Simulation summary

Compound & Symmetry & Case & Theory & Remark & Relative energy vs. the Cm ordering with 64% heteroatomic pairs [meV per atom] \\
\hline
PbCd$_{3}$Se$_{2}$S$_{2}$ & P1 & P1-ordered, unlike-pair fraction 50% & HSE06 & doubtful: it includes the strain energy of another functional's geometry & 16.46 \\